First-principles data

r²SCAN+rVV10 gives neutral Vac_O (next to 1 Ti and 1 Zr) in ordered PbZr0.5Ti0.5O3 (space group Cm, No. 8) (30-atom cell, from the pure elements) (remark: doubtful: it includes the strain energy of another functional's geometry) a formation energy of 5.53 eV.
revTPSS gives a neutral As vacancy in cristobalite-type BAsO4 (space group I-4) (30-atom cell, from the pure elements) (remark: doubtful: it includes the strain energy of another functional's geometry) a formation energy of 8.49 eV.
PET-MAD-S 1.6 (machine-learned potential) predicts that neutral Vac_Se (next to 3 Cd and 1 Zn) in ZnCd2Se2Te (space group P3m1, No. 156) (24-atom cell, from the pure elements) has a formation energy of 3.31 eV.
BLYP predicts that neutral Vac_As in tetragonal Fe2As (24-atom cell, As-rich) (remark: doubtful: it includes the strain energy of another functional's geometry) has a formation energy of 0.42 eV.
revPBE gives neutral Vac_In (4-fold site) in a sheet of In2GaSe4 (28-atom cell, from the pure elements) (remark: doubtful: it includes the strain energy of another functional's geometry) a formation energy of -0.54 eV.
TPSS gives neutral Vac_Na in monoclinic NaOH (space group P21/m, No. 11) (24-atom cell, from the pure elements) (remark: doubtful: it includes the strain energy of another functional's geometry) a formation energy of 3.78 eV.
BLYP predicts that neutral B_i in WMoB (space group P3m1, No. 156) (27-atom cell, from the pure elements) (remark: doubtful: it includes the strain energy of another functional's geometry) has a formation energy of 0.90 eV.
LDA predicts that neutral Vac_Se (site 1 of 2) in rhombohedral MoSe2 (36-atom cell, Se-rich) (remark: doubtful: it includes the strain energy of another functional's geometry) has a formation energy of 3.33 eV.